With a search for surface states (r2SCAN), we obtain for wurtz-stannite Cu2MgSiSe4 a calculated energy depth to which empty surface states extend into the bandgap of 0.00 eV, a calculated in-gap extent of occupied surface states above the bulk VBM of 0.00 eV and a calculated total extent of surface states into the band gap of 0.00 eV.
With DFT (r2SCAN), we obtain for Zr4AlN2 (10-10) (space group P6_3/mmc) an electron work function of 3.63 eV.
Calculations on interstitial Cl in MgZnSn2As4 (space group I-4) with r2SCAN+rVV10, against HSE06's band edges yield a donor level below the CBM of 0.34 eV, an acceptor level above the VBM of 0.76 eV and a depth of the deepest CTL from the closest band edge of 0.34 eV.
With r2SCAN+rVV10, we obtain for UC5O6N2H2 (space group C2/c) a density of 3.69 g cm⁻³, a formation energy with respect to competing phases of 121 meV/atom and a cohesive energy of 5.94 eV/atom.
With DFT (r2SCAN), we obtain for Y2Mo2C3 (space group C2/m) an elongation of the Wulff shape of 1.2, a flatness of the Wulff construction of 1, an area fraction of the dominant facet family in the Wulff shape of 54 %, an area-weighted mean surface energy from the Wulff construction of 1.793 J/m2, a formation energy of a 5 nm nanoparticle of -0.218 eV/atom and a sphericity of the equilibrium crystal shape of 0.87.
With RPBE, we obtain for CaIr2GaGe (0 0 1) (space group P4/nmm) a RPBE ΔE_ads(*N) of 0.43 eV.
Calculations on Ba7Pb(O2)8 (space group I4mm) with PBE0 yield a density of 5.97 g cm⁻³ and a formation energy with respect to competing phases of 70 meV/atom.
Calculations on the (107) surface of Pd3Pt2 (space group I4/mmm) with DFT (r2SCAN) yield a surface energy of 1.71 J/m2.
Calculations on orthorhombic magnesium silicon nitride (1 0 0) (space group Pna2_1) with r2SCAN+rVV10 yield an ionization potential of 4.94 eV.
Calculations on Ti3Co4Ga (space group R-3m) with DFT (r2SCAN) yield an RMS Fermi velocity vF,rms of 3.16 10⁵ m/s, an a-axis plasma frequency of 2.29 eV, an ωp (E ∥ b) of 2.29 eV and a c-axis plasma frequency of 2.57 eV.
With hybrid DFT (HSE06), we obtain for ordered Cu2Cd0.5Zn0.5SnS4 (space group P-42m) a calculated E_gap of 1.14 eV.
With r2SCAN+rVV10, we obtain for La2ZnSb4 (space group P-4m2) a volume of 28.4 Å³ per atom.
With DFT (r2SCAN), we obtain for Zr27AsTe26 (space group P-6m2) (remark: metallic, and in good metals electrons carry most of the heat) an average sound velocity vm of 3.14 km/s, a fastest elastic wave speed in any crystal direction of 5.61 km/s, a slowest speed of sound in any crystal direction of 2.38 km/s, a Zac (polycrystalline) of 37.1 MRayl and a Cahill's glass limit of the phonon thermal conductivity at 300 K of 0.67 W m-1 K-1.
With r2SCAN+rVV10, we obtain for ordered SrTe0.5S0.5 (10-14) (space group R-3m) a surface energy of 0.46 J/m2.
With DFT (r2SCAN), we obtain for Cs4BaCl6 (space group R-3c) a volume of 40.3 Å³ per atom.
Calculations on GdNi2Sn (3 3 1) (space group Fm-3m) with DFT (r2SCAN) yield a surface energy of 1.14 J/m2.